Computed values

[DFT-LDA] triclinic Sn3Ge4 (space group P-1), neutral missing tin atom (VSn) (site 3 of 3), 28-atom supercell, Ge-rich conditions (remark: doubtful: it includes the strain energy of another functional's geometry): defect formation energy = 2.21 eV
[DFT (r2SCAN)] monoclinic Sc2MnNi2 (space group C2/m), neutral manganese on the scandium site (MnSc), 30-site supercell, all Δμ = 0 relative to the elemental phases: defect formation energy = 0.83 eV
[PET-OMat-S (machine-learned potential)] tetragonal Pd9Au2Ag (space group P4/mmm), neutral missing palladium atom (VPd) (site 4 of 4), 24-site supercell, all Δμ = 0 relative to the elemental phases: defect formation energy = 1.09 eV
[DFT (r2SCAN)] monoclinic Sr6Sn2O (space group P2_1/c), neutral missing strontium atom (VSr) (site 3 of 3), 36-site supercell, all Δμ = 0 relative to the elemental phases (remark: doubtful): defect formation energy = 0.74 eV
[DFT (PBEsol)] trigonal LiLuTe2 (space group P-3m1), neutral hydrogen interstitial defect (H_{i}), 36-site supercell, all Δμ = 0 relative to the elemental phases: defect formation energy = 1.02 eV
[DFT (r2SCAN)] trigonal Sn3GeSi8 (space group P3m1), neutral missing tin atom (VSn) (next to 3 Ge and 1 Sn), 48-site supercell, all Δμ = 0 relative to the elemental phases (remark: doubtful): defect formation energy = 1.98 eV
[MACE-MPA-0+D3(BJ) (machine-learned potential)] monoclinic LiRuBi2O6 (space group P2_1/c), neutral missing oxygen atom (VO) (4-fold site), 40-site supercell, all Δμ = 0 relative to the elemental phases (remark: not the ground state): defect formation energy = 2.86 eV
[MACE-MPA-0 (machine-learned potential)] hexagonal La6RhZn2 (space group P-62m), neutral oxygen interstitial defect (O_{i}), 27-site supercell, all Δμ = 0 relative to the elemental phases: defect formation energy = -5.33 eV